Simulation summary

## tetragonal CeCd(PO4)2 [I-4m2]
r2SCAN+rVV10 results
B0: 142 GPa

## tetragonal Ag4SiO4 (silver orthosilicate) [P42/n]
DFT (r2SCAN) results
B0: 72 GPa

## monoclinic Ba4Cu2O7 [P21/c]
r2SCAN+U results
B0: 89 GPa

## Ti2Pt3 [Cmcm]
DFT (r2SCAN) results
B0: 204 GPa